{"formula": "GaAlH6", "sg": "Imma", "xc": "LDA (VWN)", "remark": "doubtful: it includes the strain energy of another functional's geometry", "energy of mixing ΔE_mix (reference states: AlH3 and GaH3, both in space group Fd-3m) [meV/atom]": 13.41}